| Compound | Symmetry | Functional | Elastic constant (C44) [GPa] | Elastic constant (C55) [GPa] | Elastic constant (C66) [GPa] | Elastic constant (C15) [GPa] | Elastic constant (C25) [GPa] | Elastic constant (C35) [GPa] |
|---|---|---|---|---|---|---|---|---|
| C₇H₄OCl₂ | P2₁, No. 4 | r2SCAN+rVV10 | 8.9 | 6.5 | 2.9 | 0.3 | -6.5 | -1.5 |